Q: What does r2SCAN give for the neutral Ti vacancy in Ta₃Ti (P4/mmm, No. 123) (32-atom supercell)?
A: The density of electronic states g(E) within roughly 0.4 eV on either side of the Fermi level is 1.286 states/eV per atom.

Task: estimate the SOGGA result for a (101̄0) slab of MoHfAs (P6̄2m, No. 189) (18.3 Å thick film).
Answer: density of electronic states g(E) within roughly 0.2 eV on either side of the Fermi level 0.549 states/eV per atom

Task: estimate the r2SCAN+D3(BJ) result for Cd at the Pd position (next to 4 Ag and 8 Pd) in AgPd₃ (Cmmm, No. 65) (1 out of 27).
Answer: density of electronic states g(E) within roughly 0.4 eV on either side of the Fermi level 0.915 states/eV per atom

Task: estimate the r2SCAN result for a neutral Ir-on-Te antisite in IrAsTe (P213) (48-atom cell).
Answer: average nearest-neighbor outward relaxation at the defect site -0.096 Å and maximum host-atom displacement Δr_max 0.185 Å

Q: What does r2SCAN give for a neutral W vacancy in CaWO4 (P2/c) (24-atom cell, from the pure elements)?
A: The formation energy E_f is 13.51 eV.

Q: What does SevenNet-0 (machine-learned potential) give for the (0001) surface of InAu3Sn3 (R-3) (11.9 Å film)?
A: The specific surface energy is 0.19 J/m².

Q: What does LDA+U give for Ir at the Ti position in ramsdellite TiO₂ (Pnma, No. 62) (1 out of 8)?
A: The net magnetic moment of the simulation cell (spin only) is 1 Bohr magnetons and the maximum local spin moment is 0.565 Bohr magnetons.

Q: What does r2SCAN give for a (100) slab of Cu₂RhFe (I4̄m2, No. 119) (3.7 Å thick film)?
A: The specific surface energy is 2.07 J/m².